Computed values

Within PET-OMat-S (machine-learned potential), GeSi3C3Sn (P3m1) (remark: without LO-TO splitting) is found to have a highest optical phonon frequency at Γ of 794 1/cm.

Within r2SCAN, a neutral Co vacancy in Co3NiSi8 (Pm-3m) (24-atom cell, from the pure elements) is found to have a formation energy E$_{f}$ of 2.84 eV.

A sheet of BiSbTe$_{3}$ (R3m) (2-layer slab) was studied in PBE+rVV10L (remark: doubtful), where its VBM depth below vacuum equals 4.97 eV.

Substitutional In on the Pd site (site 1 of 2) in NaPd$_{3}$ (I4/mmm) (site fraction 1/24) was studied in PBEsol, where its unit-cell edge length a equals 3.969 Å, its lattice parameter c equals 7.890 Å, its average distance from the dopant site to its 12 nearest neighbors equals 2.827 Å and its change in average atomic volume equals 1.340 %.

Within r2SCAN, Co$_{3}$Nb$_{3}$Ni$_{5}$ (Cm) is found to have a net magnetization of 0.20 μB per atom.

Substitutional Sn on the Sb site in BInNSb (P3m1) (biaxially strained by -1.2% in the ordered crystal's own (0001) plane, 1 out of 9) was studied in PBEsol, where its unit-cell edge length a equals 3.555 Å, its lattice parameter c equals 6.156 Å, its average distance from the dopant site to its 3 nearest neighbors equals 2.296 Å and its change in average atomic volume equals 0.277 %.

A neutral Al vacancy in ScAlN2 (Cmmm) (under +1.6% of biaxial strain in the (110) plane ({100} on the underlying cubic axes), 32-atom cell) was studied in LDA (remark: doubtful), where its total spin moment per cell equals 0.914 μ_B.

Within PET-OMAD-S (machine-learned potential), Cu2Au7Zn3 (P-62m) is found to have a transverse acoustic velocity v$_{T}$ in polycrystalline form of 1.299 km s⁻¹ and a Debye temperature from elastic wave velocities of 176.0 K.

CoNi$_{4}$Si$_{5}$ (Cmmm) was studied in BLYP, where its mean density of states in a window of roughly ±0.4 eV centred on E$_{F}$ equals 0.360 states/eV per atom.

Within r2SCAN, Tl2SrPbI6 (C2/m) is found to have a calculated bandgap of 2.82 eV.

Hf$_{2}$S$_{4}$Se$_{2}$Zr (C2/m) was studied in r2SCAN+D3(BJ), where its mean spacing of neighbouring layers equals 5.985 Å.

HfS$_{6}$Sn$_{2}$ (R-3) was studied in PBE+D3(BJ), where its calculated smallest valence-to-conduction band gap at the same k-point equals 0.948 eV.

Within HSE06, SnBiSbTe4 (R3m) is found to have a calculated smallest valence-to-conduction band gap at the same k-point of 0.478 eV.

NiPtSi$_{2}$(100) surface (Pmn2$_{1}$) (3.5 Å slab) was studied in rVV10, where its electron work function equals 4.65 eV.

Within LDA, a neutral Ge vacancy (site 1 of 5) in Ge$_{5}$SiSn$_{2}$ (R3m) (vs. pure elements, 32 atoms/cell) is found to have a formation energy E$_{f}$ of 0.15 eV.

Within B3LYP, a neutral K vacancy in Br$_{4}$CsKPd (Pmmm) (28-atom host supercell) is found to have a calculated maximum bandgap in the neighbourhood of the Fermi energy of 2.110 eV, a calculated HOMO-LUMO gap of 0.784 eV, a total spin moment per cell of 1 μ_B and a maximum local spin moment of 0.107 μ_B.

Within PBEsol+D3(BJ), a neutral O vacancy (2-fold site) in Li2SiO3 (Cmc21) (36-atom cell) is found to have a calculated maximum bandgap in the neighbourhood of the Fermi energy of 4.733 eV and a calculated HOMO-LUMO gap of 4.733 eV.

A neutral In vacancy (site 2 of 2) in Al$_{3}$As$_{5}$In$_{2}$ (Cm) (vs. pure elements, 30 atoms/cell) was studied in LAK (remark: doubtful: it includes the strain energy of another functional's geometry), where its formation energy E$_{f}$ equals 3.49 eV.

A neutral Bi vacancy (site 2 of 2) in Bi$_{2}$MgO$_{6}$Ti (R3) (30-atom host supercell) was studied in LDA, where its total spin moment per cell equals 1.003 μ_B and its maximum local spin moment equals 0.173 μ_B.

Al$_{2}$As$_{3}$Ga(100) surface (I-4m2) (10.1 Å slab) was studied in PBE, where its electron affinity (EA) equals 4.44 eV.

orthorhombic cupric sulfide(001) surface (Cmcm) (21.9 Å slab) was studied in PBE, where its electron work function equals 3.73 eV.

cubic argentous oxide(111) surface (5.4 Å slab) was studied in PBE+D3(BJ) (remark: doubtful: it includes the strain energy of another functional's geometry), where its surface energy equals 0.75 J/m2.

Within PBEsol, Al$_{2}$AsGa$_{2}$In$_{2}$Sb$_{5}$ (P3m1) (distant dopant pair) (remark: doubtful) is found to have a defect–defect interaction energy (negative if attractive) of -0.178 eV.

Within rVV10, B$_{2}$CrW(010) surface (Amm2) (6.1 Å slab) (remark: doubtful: it includes the strain energy of another functional's geometry) is found to have a surface energy of 4.00 J/m2.

Within PBE, the (001) surface plane of iron pyrite (FeS$_{2}$) (8.0 Å slab) (remark: doubtful: it includes the strain energy of another functional's geometry) is found to have a surface energy of 1.28 J/m2.

Within PBEsol+U, Ba$_{3}$CaO$_{12}$Ti$_{4}$ (Im-3m) (remark: doubtful) is found to have a reciprocal of the direction-averaged inverse hole effective mass of 1.115 m_e.

A sheet of BiSb$_{3}$Se$_{2}$Te$_{4}$ was studied in LDA, where its electron affinity (EA) equals 4.39 eV.

cubic ClCsO$_{4}$(001) surface (8.1 Å slab) was studied in PBE0@PBE, where its electron affinity (EA) equals 0.71 eV.

The (010) surface of BaPI (Cc) (7.6 Å film) was studied in revPBE+D3(BJ) (remark: doubtful: it includes the strain energy of another functional's geometry), where its surface energy equals -0.16 J/m2.

A neutral In vacancy (next to 1 In, 1 S and 2 Te) in a sheet of In$_{4}$S$_{2}$SeTe (32-atom host supercell) was studied in PBE (remark: doubtful), where its electron work function equals 5.49 eV.

Within revPBE, CdHgSTe(11-20) surface (R3m) (6.6 Å slab) is found to have a calculated smallest valence-to-conduction band gap at the same k-point of 1.554 eV.

Within PBE, the (110) surface of chalcopyrite CuGaS2 (I-42d) (7.6 Å film) is found to have a ⟨d$_{NN}$⟩ of 2.266 Å, a film thickness t from the outermost nuclear positions of 6.365 Å and a minimum interatomic distance of 2.218 Å.